First-principles data

Compound	Symmetry	Case	Method	Remark	Result
ZB gallium(III) arsenide	-	Al<sub>Ga</sub> defect, substituted fraction x = 1/16	GGA-PBE	doubtful: it includes the strain energy of another functional's geometry	ΔE<sub>sub</sub> -0.26 eV
ordered InP<sub>0.5</sub>As<sub>0.5</sub>	#115	-	r2SCANh	-	calculated widest DOS gap near the Fermi level E<sub>F</sub> 1.187 eV; calculated E<sub>LUMO</sub> − E<sub>HOMO</sub> 1.187 eV
diplatinum silicide	#157	neutral Pt<sub>Si</sub> defect (site 2 of 2), Si-rich limit, 27-atom supercell	PET-OMAD-S (machine-learned potential)	-	ΔE<sub>f</sub> 4.35 eV
orthorhombic Ti<sub>3</sub>Sn	-	(001) surface, slab thickness = 7.1 Å	GGA-PBE	-	nearest-neighbor distance averaged over all atoms 2.823 Å; height difference between the highest and lowest nuclei in the film 5.279 Å; shortest interatomic contact 2.763 Å
In6Te2SeS3	Cm	-	PBE+D3(BJ)	-	average volume per atom 29.7 Å³/atom
CaMgSiCO6	R3	-	LDA	-	calculated band gap 4.25 eV
HfGeO4	Cmmm	-	HSE06@PBE	-	calculated band gap 3.43 eV
TaTi3Si4	Pmmm	W substituting for Ta, 1 in 4	revTPSS	doubtful: it includes the strain energy of another functional's geometry	ΔE<sub>sub</sub> 0.67 eV
HfVSi4	Amm2	(010) surface, 3.6 Å film	GGA-PBE	-	DOS near E<sub>F</sub> (about ±0.2 eV) 1.240 states/eV per atom
Mo₃ReS₅Se₂Te	Pm	-	r²SCAN	doubtful: it includes the strain energy of another functional's geometry	energy relative to the composition-weighted average of Mo<sub>3</sub>ReS<sub>5</sub>Se<sub>3</sub> and Mo<sub>3</sub>ReS<sub>5</sub>Te<sub>3</sub> in their Pm forms 2.573 meV atom⁻¹
YScInN3	Imm2	-	HSE	-	calculated band gap 2.27 eV
MoGeSi	#107	-	PET-OMat-S (machine-learned potential)	-	elastic stiffness constant C<sub>44</sub> 147.5 GPa